DFT results

At the r²SCAN+rVV10 level, GeInS3 [P-31m, trigonal] shows a formation enthalpy of -0.57 eV/atom.
At the r²SCAN level, CaF2SiZr [P3m1, trigonal] shows a volume per atom of 17.3 Å³ per atom.